Calculations on a Hf atom (bonded to 6 O at 2.00 to 2.27 Å; 3.1 Å from the defect's centre; 4.4 Å into the amorphous HfO2 from the interface) at an O vacancy (charge +2; 5.5 Å into the amorphous HfO2 from the interface) in a stack of amorphous HfO2 on amorphous In3GaZn2O8 with PBEsol ΔSCF on HSE06 geometries (remark: atoms' shifts narrowly missed their lab check; one small model of the interface; includes a wider rearrangement of the stack; atoms move off their sites; the frozen core made Hf's shifts 21% too large in test molecules) yield a final-state contribution to the Hf 4f core-level shift relative to the mean line inside defect-free amorphous HfO$_{2}$ of 0.01 eV.